DFT results

Al1 Ca1 Rh1 Zr1 [F-43m, no. 216]; HSE06 hybrid DFT; calculated band gap Eg 1.56 eV
ordered Ta0.75Nb0.25CoGe [P-43m, no. 215], ε_[110] = +0.5%, uniaxial; HSE06 hybrid DFT; calculated band gap Eg 1.73 eV